Formula	Symmetry	Theory	Remark	Result
TiRuSi	I4mm	optB88-vdW	-	density of states within about 0.2 eV of the Fermi level 0.686 states/eV per atom; mean Fermi velocity 2.469 10⁵ m/s
hexagonal GaInNiZr₆	P6̄	OFR2	-	density of states within about 0.4 eV of the Fermi level 1.109 states/eV per atom; energy of mixing from Zr6NiIn2 and Zr6NiGa2 in the P-62m structure -1.034 meV/atom
tetragonal ReWTa₄	P4/mmm	HSEsol	without LO-TO splitting	highest zone-center phonon 209 cm⁻¹
monoclinic ReMoTiS₆	Cm	LDA	doubtful: it includes the strain energy of another functional's geometry	formation energy -1.07 eV per atom